Simulation summary

YAg2Ge2 in I4/mmm by r2SCAN → bulk modulus 93 GPa
Y<sub>5</sub>Ru<sub>2</sub>Te<sub>2</sub> in Cmce, no. 64 by r²SCAN+rVV10 → reflectivity for light of wavelength 450 nm 44 %, reflectivity for light of wavelength 550 nm 46 %, reflectivity for light of wavelength 633 nm 44 %, reflectivity for light of wavelength 650 nm 43 %
Sc<sub>4</sub>CoNi<sub>2</sub>Rh in R-3m, no. 166 by r2SCAN → 400–700 nm absorption cross section per volume of a sphere in water in the small-particle limit 20 μm²/μm³, 700–1350 nm absorption cross section per volume of a sphere in water in the small-particle limit 6.9 μm²/μm³
K<sub>2</sub>TeI<sub>4</sub>Cl<sub>2</sub> in C2/m, no. 12 by r²SCAN+rVV10 → mean Bader atomic volume of potassium 24.2 Å^3, mean Bader atomic volume of tellurium 20.7 Å^3, mean Bader atomic volume of iodine 49.0 Å^3, mean Bader atomic volume of chlorine 33.4 Å^3
KEuPS<sub>4</sub> in P2<sub>1</sub>/m, no. 11 by r²SCAN+rVV10 → magnetization M 1.00 Bohr magnetons per atom
Sc<sub>4</sub>PdPt<sub>3</sub> in P4/mmm, no. 123 by r2SCAN → reflectivity for light of wavelength 450 nm 17 %, reflectivity for light of wavelength 550 nm 52 %, reflectivity for light of wavelength 633 nm 60 %, reflectivity for light of wavelength 650 nm 63 %
NbNiRhZn in F-43m by r2SCAN → mean atomic volume 14.0 Å³ per atom
C4H8Cl2CuN2O4 in C2/c by r²SCAN+rVV10 → bulk modulus 24 GPa
CaHf(PO<sub>4</sub>)<sub>2</sub> in C2/m, no. 12 by r2SCAN → bulk modulus 73 GPa
K<sub>3</sub>Ba<sub>2</sub>PaSe<sub>6</sub> in C2/m, no. 12 by r²SCAN+rVV10 → mean atomic volume 33.4 Å³ per atom
ordered Rb<sub>0.5</sub>Na<sub>0.5</sub>NiCl<sub>4</sub> in R-3, no. 148 by r²SCAN+U+rVV10 → V<sub>zz</sub> at the Rb nucleus -1.13 ×10²¹ V/m², quadrupole asymmetry parameter for rubidium 0.01, magnitude of e²qQ/h at the Rb site 3.65 MHz, highest NQR transition frequency for Rb 1.82 MHz, V<sub>zz</sub> at the Na nucleus -0.084 ×10²¹ V/m², quadrupole asymmetry parameter for sodium 0.03
HfTaC<sub>2</sub> in P4/mmm, no. 123 by r2SCAN → bulk modulus 293 GPa
Ba<sub>3</sub>HfV<sub>2</sub>O<sub>9</sub> in C2, no. 5 by r²SCAN+U → hole eff. mass (4° from [10−1]) 3.0 m_e, hole effective mass along the b axis 11 m_e, hole eff. mass (16° from [101]) 14 m_e
ScPdGa in Pnma, no. 62 by r2SCAN → free-carrier plasma energy without interband screening 4.65 eV, lowest unscreened intraband plasma energy over electric-field directions 3.73 eV, lowest plasmon energy ħω_pl 13.26 eV, −ε<sub>1</sub>/ε<sub>2</sub> at 633 nm 0.22, solar absorptance α<sub>s</sub> (opaque) 42 %, visible light transmittance of a 10 nm film 34 %
C14H8Ag2N8 in P-1 by r²SCAN+rVV10 → conduction-band effective mass 1.60 m_e
ordered Nb<sub>2</sub>W<sub>2.5</sub>Mo<sub>0.5</sub> in P4/mmm, no. 123 by r2SCAN → CIELAB lightness L* 80, color coordinate a* 1, CIE b* 2, C* value in CIELAB color space 3